[r²SCAN+rVV10, without spin-orbit coupling, over all directions] KAu (Fm3̄m, #225): electron effective mass = 0.32 mₑ
[HSE06 with spin-orbit coupling where it matters, over all directions] TlBa₂NbO₆ (R3̄, #148), carriers: electrons: electron effective mass = 0.36 mₑ
[r²SCAN+rVV10, without spin-orbit coupling, over all directions] Bi₂HfO₄S (P2₁/c, #14): electron effective mass = 0.30 mₑ
[r²SCAN, without spin-orbit coupling, over all directions] Cd₂ZnS₃ (Imm2, #44): electron effective mass = 0.18 mₑ
[HSE06 with spin-orbit coupling where it matters, over all directions] ZnBe₂Te₃ (P6₃mc, #186): electron effective mass = 0.47 mₑ
[HSE06 with spin-orbit coupling where it matters, over all directions] PbSn₃O₈ (P2, #3), carriers: both: electron effective mass = 0.20 mₑ
[HSE06 with spin-orbit coupling where it matters, over all directions] CuGaSiP₂S (P3₁, #144): electron effective mass = 0.40 mₑ
[r²SCAN, without spin-orbit coupling, over all directions] Ra₂PbTiO₆ (P6₃/mmc, #194): electron effective mass = 0.30 mₑ
[r²SCAN+U, without spin-orbit coupling, over all directions] La₂NiMnO₆ (P2₁/c, #14): electron effective mass = 1.30 mₑ
[r²SCAN, without spin-orbit coupling, over all directions] ZnIn₂SiN₄ (Pc, #7): electron effective mass = 0.19 mₑ
[HSE06 with spin-orbit coupling where it matters, over all directions] ZnGaPS (Pmm2, #25): electron effective mass = 0.25 mₑ
[HSE06 with spin-orbit coupling where it matters, over all directions] GeOsS (Pmn2₁, #31): electron effective mass = 0.67 mₑ
[r²SCAN, without spin-orbit coupling, over all directions] BaI₂ (Fm3̄m, #225): electron effective mass = 0.66 mₑ
[HSE06 with spin-orbit coupling where it matters, over all directions] CuPS (P3₁, #144), carriers: electrons: electron effective mass = 0.55 mₑ
[HSE06 with spin-orbit coupling where it matters, over all directions] GeICl (Pnma, #62), carriers: electrons: electron effective mass = 0.48 mₑ
[r²SCAN, over all directions] YCrS₃ (Pnma, #62): electron effective mass = 0.54 mₑ